Calculated properties

1. stannite copper zinc germanium sulfide: HSE06 with spin–orbit coupling thermopower S (undoped, T = 900 K) -447 uV/K